Computed values

Compound & System & Functional & Unpaired-spin count for q = +6 & Unpaired-spin count for q = +4 & Unpaired-spin count for q = +3 & Unpaired-spin count for q = +2 & Unpaired-spin count for q = +1 & Unpaired-spin count for q = 0 \\
\hline
wurtzite BeO & Se replacing O & r2SCAN & 0.0 & 0.0 & 1 & 0.0 & 1 & 0.0 \\